DFT results

Q: What does MACE-MPA-0 (machine-learned potential) give for rhombohedral InGa2B2Sb5 [R3m]?
A: The lowest ω_opt(Γ) (< 0 if imaginary) is 30.43 cm^-1.